Computed values

boundary diffusion of Au in fcc Rh along the Σ11 (113)[1-10] symmetric tilt boundary
functional: RPBE
remark: the same calculation in r2SCAN missed its lab check
ΔE_seg (reference: most stable solute site in bulk Rh, negative = segregation favored): -0.30 eV